Computed values

## NbNiO₆Sr₂ (No. 12)
r²SCAN+U results
formation energy from the elements: -2.72 eV per atom